Computed values

formula & case & theory & remark & result \\
\hline
polar orthorhombic (Pca21) Hf0.5Zr0.5O2 with Al on 6.25% of the cation sites, Y on 6.25% of the cation sites and compensating vacancies on 3.12% of the O sites & stress-free, one quasi-random Hf14Zr14Al2Y2O62 cell & DFT-r2SCAN & not checked against measurements & mean optical dielectric constant 4.70 \\
MnO⁺ + O dissociation pathway of isolated MnO₂⁺ & - & ωB97M-V//ωB97X-D3(BJ) & not checked against measurements; unsure, as CCSD(T) disagrees; the double hybrid and the other functionals disagree; a ground state's spin is unsure; spin-contaminated & reaction energy for dissociation at 0 K 2.06 eV \\